Computed values

According to r²SCAN+SOC, the (111) facet of Br6IrK2 in Fm-3m (5.9-Å-thick slab) (remark: doubtful: it includes the strain energy of another functional's geometry) has a surface energy of 0.08 J/m2.
At the r2SCAN level, MgAgSn in F-43m shows a volume of 22.7 Å³/atom.
According to r²SCAN+rVV10, the (001) facet of AuNiSn3 in P21/c (8.4-Å-thick slab) has a surface energy of 0.70 J/m2.
At the PBEsol level, Cu4Al2InBS8 in C2 shows a hole mass (harmonic mean over directions) of 0.750 m_e, a median energy of the optical transitions of 5.359 eV and an energy of mixing from Cu2AlBS4 and Cu2AlInS4 in the I-4 structure of 39.05 meV/atom.
According to r2SCAN, a neutral Ru-on-Fe antisite defect (Ru(Fe)) in FeMg2O6Ru in R3 (cell size N_atoms = 40) (remark: doubtful) has a largest spin moment on one atom of 3.923 μB.
When undoped Mg2Si (cubic, Fm-3m) is measured, the band gap is 0.77 eV. According to PBE0-1/3, substitutional Pb on the Mg site (Pb(Mg)) in antifluorite Mg2Si (1/16 substitution) has a calculated widest gap near the Fermi level of 0.708 eV and a calculated gap between filled and empty levels of 0.708 eV.
At the BLYP level, the (010) facet of MoO5V in Cm (9.3-Å-thick slab) shows a work function of 4.76 eV.
At the r2SCAN level, substitutional P on the N site (P(N)) in LaNNi in P42/mmc (1/8 substitution) shows a lattice constant a of 3.760 Å, a lattice constant c of 7.327 Å, a mean distance from the doped site to its 2 nearest neighbours of 2.030 Å and a change in volume per atom of 5.006 %.